Computed values

- ZrNbW2Ge2 in P4mm: GGA-PBEsol lowest optical-branch frequency at the BZ center (negative for an imaginary mode) 102.2 cm⁻¹
- cubic Au6InSn in No. 225: GAM atomic volume 20.0 Å^3/atom
- hexagonal tantalum diphosphide in No. 191: rev-vdW-DF2 atomic volume 14.8 Å^3/atom
- monoclinic HfZrTa2Se8 in No. 12: PET-OMAD-S (machine-learned potential) (remark: doubtful: it includes the strain energy of another functional's geometry) energy relative to the composition-weighted average of HfTaSe4 and ZrTaSe4 in their P-3m1 forms 0.305 meV per atom
- Cs2Y2S3Te in P3m1: SCAN hole eff. mass (directional harmonic avg.) 0.496 m0
- trigonal CsRbSeF6 in No. 156: LDA (remark: doubtful: it includes the strain energy of another functional's geometry) formation energy -2.47 eV/atom
- tetragonal FePt2Cd in No. 123: SOGGA atomic volume 14.9 Å^3/atom
- ScGa2N3 in Imm2: r²SCAN electron effective mass m* 0.30 m0
- monoclinic Ba2Hf3S8 in No. 12: r²SCAN formation energy -2.05 eV/atom
- monoclinic ZnSc2SeS3 in No. 8, on the lattice of ZnGa2SeS3: r2SCAN+D3(BJ)-ATM direction-averaged optical dielectric constant 6.127, orientationally averaged refractive index in the long-wavelength limit 2.475
- IO2F in Cc: LDA+SOC calculated VBM–CBM gap 2.41 eV
- K2In2SiGe3O12 in P1: GGA-PBEsol static dielectric constant κ 8.3